Computed values

formula	symmetry	system	theory	remark	electron affinity [eV]
Al2CS	I-42d	(110) surface, 8.9 Å film	DFT (r2SCAN)	-	3.80
BeCuGaSe3	Cm	(010) facet, 7.7-Å-thick slab	hybrid DFT (HSE06)	-	3.36
HfSe4Te	C2/m	2D sheet, layer count 1	DFT-LDA	-	4.87
RbHS (rubidium hydrosulfide)	Cmcm	(100) facet, 4.9-Å-thick slab	hybrid DFT (HSE06)	-	1.22
HfO8SiTi2	Imm2	(100) facet, 9.6-Å-thick slab	DFT (r2SCAN)	-	6.05
LiNa3O5W	P-1	(100) facet, 10.4-Å-thick slab	DFT (PBEsol)	-	0.82
PtGaS	P21	(100) surface, 11.0 Å film	DFT-LDA	-	5.26
ZrS3 (zirconium trisulfide)	P21/m	2D sheet, number of layers: 2	DFT (PBEsol)	-	4.95
Cs2F6Pb	P-3m1	(11-20) facet, 6.4-Å-thick slab	hybrid DFT (HSE06)	-	3.14
CaITeTl	-	Se replacing I (Se(I)) in a sheet, 1/9 substitution	DFT (PBEsol)	doubtful	5.72
CaGeO6Se	P312	(11-20) facet, 4.9-Å-thick slab	MS0	-	3.37
AlAsInSb	R3m	(11-20) facet, 6.5-Å-thick slab	DFT (r2SCAN)	-	4.62
MgC2 (magnesium acetylide)	-	film with its surfaces parallel to the (110) planes, slab thickness of about 14 Å	hybrid DFT (HSE06)	-	3.68
LaInO3	P21/m	(010) surface, 8.2 Å film	DFT (PBEsol)	-	2.77
CaV2O6 (calcium metavanadate)	C2/c	(001) facet, 5.6-Å-thick slab	r2SCAN+D3(BJ)	-	5.55
ordered In0.2Al0.8P	I-4	(100) facet, 4.4-Å-thick slab	HISS	-	4.63